## Zn$_{3}$SSe$_{2}$ in I-4m2, no. 119, (1 0 0) facet, 5.9 Å film
HISS+SOC results
electron affinity: 3.2 eV

## La$_{2}$Ni$_{2}$Ga in C2/c, no. 15, (0 1 0) facet, 11.0 Å film
HSEsol results
work function: 3.0 eV

## TaVFe in P4/nbm
HSE12 results
volume: 14 Å³ per atom

## Pt$_{2}$CuAl in P4/mmm, no. 123, Al-site Fe (Fe$_\text{Al}$), 1 in 8
GGA-PBEsol results
substitution energy: 2.3 eV

## Ba2SrZn in P4mm, (110) surface, 5.7 Å film
r²SCAN results
work function: 2.4 eV

## SrRuIrSi2 in I-4m2
GGA-PBEsol results
calculated band gap: 0.0 eV

## GdPdTl in P-62m, no. 189, (10-10) facet, 20.0 Å film
HISS results
remark: doubtful: it includes the strain energy of another functional's geometry
surface energy: 1.2 J/m²

## WMoIrAg in Pmm2, no. 25
HISS results
density of states within about 0.4 eV of the Fermi level: 0.548 states/eV per atom

## Ru$_{2}$Rh$_{9}$Pt in P4/mmm, no. 123, neutral missing Rh atom (V$_\text{Rh}$) (site 4 of 4), 48-atom cell, from the pure elements
GGA-PBEsol results
formation energy: 2.1 eV

## TiSi4C5 in Imm2, neutral C vacancy (next to 2 Si and 2 Ti), 50-atom cell, from the pure elements
r²SCAN results
formation energy: 2.2 eV

## Sc$_{2}$HfNiCu$_{2}$Al$_{3}$ in Amm2, no. 38, (0 1 0) facet, 12.0 Å film
HSE06 results
density of states within about 0.2 eV of the Fermi level: 0.450 states/eV per atom

## CdHgZn$_{2}$TeSe$_{3}$ in Pm, no. 6
HSE12 results
calculated band gap: 1.1 eV

## Hf$_{3}$Co$_{2}$Ga$_{4}$ in P3, no. 143, neutral missing Co atom (V$_\text{Co}$) (next to 6 Ga and 3 Hf), 27-atom cell
HISS results
density of states within about 0.4 eV of the Fermi level: 0.320 states/eV per atom

## HgTeSe$_{2}$ in C2/m, no. 12
GW (G0W0@r²SCAN) results
calculated smallest direct gap: 1.183 eV

## CuNiO2 in C2/m, (100) surface, 4.8 Å film
TASK results
density of states within about 0.2 eV of the Fermi level: 0.348 states/eV per atom
spin polarisation near the Fermi level: -34.48 %
largest spin moment on one atom: 1.575 μB

## CoNi$_{3}$Al$_{4}$ in Pmmm, no. 47, Ni-site Li (Li$_\text{Ni}$) (site 2 of 2), 1 in 12
r²SCAN results
spin polarisation near the Fermi level: -10.80 %
largest spin moment on one atom: 1.011 μB

## Cs4Se2TeS3 in P1
HSE06 results
formation energy: -0.9 eV per atom

## Ti$_{2}$CrRh in P4/mmm, no. 123
PET-OMat-S (machine-learned potential) results
formation energy: -0.5 eV per atom

## YIr$_{2}$O$_{6}$, (11-20) slab, about 10 Å thick (on the ordered crystal's own axes)
LDA results
remark: not the ground state
magnetic moment: 0.0 μB per atom

## As$_{2}$S$_{3}$ in C2/m, no. 12
PET-OMat-S+D3(BJ) (machine-learned potential) results
formation energy: -0.2 eV per atom
experimental value: As2S3 (amorphous): formation enthalpy -66.9 kJ/mol (298.15 K)

## Ti2Pt2InSb in I-42d, neutral In-on-Ti antisite, 24-atom cell
r²SCAN results
mean outward shift of the defect site's first shell of neighbours: 0.084 Å
largest shift of a host atom: 0.103 Å

## CsCo2S2 in I4/mmm, (101) surface, 10.7 Å film
BLYP results
remark: doubtful
work function: 3.5 eV

## ScNbGe, (001) slab, about 7 Å thick (on the ordered crystal's own axes)
GGA-PBEsol results
work function: 2.6 eV

## SrAuIn$_{2}$Ge in I4mm, no. 107
GGA-PBEsol results
lattice constant a: 4.517 Å
lattice constant c: 11.80 Å

## Ni$_{4}$AgCu$_{4}$Sn$_{3}$ in Cm, no. 8, Sn-site Ga (Ga$_\text{Sn}$) (next to 2 Ag, 6 Cu and 4 Ni), 1 in 9
r²SCAN results
density of states within about 0.4 eV of the Fermi level: 0.473 states/eV per atom

## zircon-type ScVO4 in I41/amd, Ge substituting for O, 1 in 24
r²SCAN results
substitution energy: 7.3 eV

## Ca2AsH in P4/nmm, (100) surface, 6.5 Å film
LDA results
calculated band gap: 1.3 eV

## Ta$_{4}$VCrFe$_{2}$ in P4/mmm, no. 123
r²SCAN results
volume: 15 Å³ per atom

## MoGa$_{2}$SbO$_{8}$ in Cmmm, no. 65
HSE06 results
remark: not the ground state
calculated band gap: 2.2 eV

## LuSc$_{2}$CuO$_{6}$ in P-1, no. 2
r²SCAN results
volume: 11 Å³ per atom

## CdAs$_{2}$ in Pna2$_{1}$, no. 33
HSE06 results
density: 5.272 g/cm³
mean distance to the nearest neighbour: 2.483 Å
lattice constant a: 10.38 Å
lattice constant b: 5.704 Å
lattice constant c: 5.579 Å
mean distance from As to its 2 nearest neighbours: 2.420 Å
experimental value: CdAs2 (tetragonal, I4122): density 5.8 g/cm³

## Co$_{3}$Cu in P-6m2, no. 187, Cu-site Pd (Pd$_\text{Cu}$), 12.5% Pd
GGA-PBEsol results
density of states within about 0.4 eV of the Fermi level: 0.971 states/eV per atom
spin polarisation near the Fermi level: -52.05 %
net spin moment of the cell: 38.37 μB
largest spin moment on one atom: 1.692 μB